Simulation summary

At the DFT (PBEsol) level, a thin (111)-oriented layer of RuGe2 (thickness ~14 Å, Ag replacing the outermost Ge atoms) shows a density of states within about 0.2 eV of the Fermi level of 0.454 states/eV per atom.
At the DFT (PBE) level, monoclinic Mo3WO12 (Cm) (remark: doubtful: it includes the strain energy of another functional's geometry) shows a formation energy of -1.94 eV per atom.
At the PW91 level, substitutional Hg on the Ga site (HgGa) (site 1 of 4) in orthorhombic Ga6AsSb5 (Pmm2) (site fraction 1/12) (remark: doubtful: it includes the strain energy of another functional's geometry) shows a substitution energy of 0.72 eV.
According to r²SCAN+rVV10, a (100)-oriented surface of monoclinic MoFeSi2 (P21) (9.3 Å thin film) (remark: doubtful: it includes the strain energy of another functional's geometry) has a surface energy of 2.91 J/m².
According to DFT (PBEsol), a (110)-oriented surface of rock-salt titanium(III) nitride (Fm-3m) (4.5 Å thin film) (remark: doubtful: it includes the strain energy of another functional's geometry) has a surface energy of 3.13 J/m².
At the DFT (LDA) level, a (001)-oriented surface of orthorhombic Mo2W (Fmmm) (6.7 Å thin film) (remark: doubtful: it includes the strain energy of another functional's geometry) shows a surface energy of 3.44 J/m².
At the DFT (PBE) level, a (11-20)-oriented surface of rhombohedral Zn4HgSe3Te2 (R3m) (8.3 Å thin film) shows a calculated smallest direct gap of 1.454 eV.
According to DFT (r2SCAN), a (110)-oriented surface of cubic SnAuLu (F-43m) (11.8 Å thin film) has a work function of 4.15 eV.